First-principles data

compound & space group & system & theory & result \\
\hline
Al$_{3}$InPAs$_{3}$ & P3m1, #156 & neutral vacant As site (site 4 of 6), supercell size: 48 atoms, reference: pure elements & r²SCAN & formation energy 4.58 eV \\
Pd$_{3}$AgZn intermetallic & C2/m, #12 & neutral vacant Ag site, supercell of 30 atoms & GGA-PBEsol & density of states within about 0.4 eV of the Fermi level 0.557 states/eV per atom \\